Computed values

With CCSD(T)//ωB97X-D3(BJ), we obtain for ClO3F → ClO2F + O (gas phase) (remark: not checked against measurements) a bond dissociation energy at 0 K of 2.11 eV.